DFT results

| Compound | Symmetry | Functional | Result |
|---|---|---|---|
| GdCuIn | P-62m | rMS-RPBEl | magnetic moment per atom 2.4 μ_B/atom |
| NbPSe | P4/nmm | GGA-PBEsol | density of states N(E) averaged over approximately EF ± 0.2 eV 0.549 states/eV per atom |